DFT results

At the r2SCAN meta-GGA level, the point defect Nᵢ in Ti₃Ga₂N (No. 213) shows a single-atom nitrogen binding energy in the host of -0.31 eV, a relaxation volume of one N interstitial of 10.2 Å^3 and a net spin moment change of the simulation cell after inserting one nitrogen atom of 0.00 Bohr magnetons.
According to r2SCAN+U+rVV10, Pb5Zr5O14 (P1) has a magnetization M of 0.00 μB/atom.
At the HSE06 hybrid DFT level, HfGe₂O₆ (No. 136) shows a calculated Eg^dir of 4.46 eV, a calculated energy gap including spin-orbit interaction of 4.46 eV, a calculated density of 7.47 g cm⁻³ and an energy relative to competing phases of 102 meV/atom.
At the r2SCAN meta-GGA level, Mg6TiO8 (Fm-3m) shows an atomic volume of 10.0 A^3/atom.
According to r2SCAN meta-GGA, the (0 0 1) face of AgCd₂InS₄ (No. 8) (remark: may be polar) has a surface energy γ of 0.52 J/m2.
According to r2SCAN meta-GGA, La₄Mg₃In (No. 166) has a compression modulus of 37 GPa.
At the r2SCAN meta-GGA level, Sc₅As₂ (No. 15) shows an atomic volume of 21.4 A^3/atom.
At the HSE06 hybrid DFT level, NdGaTe₂ (No. 11) (remark: 4f levels left out) shows a calculated VBM–CBM gap of 1.30 eV.